DD-r2SCANH with spin-orbit coupling predicts that TlCuMgCdS4 (I-4) has an excess of the least direct gap over the band gap by DD-r2SCANH of 0.00 eV.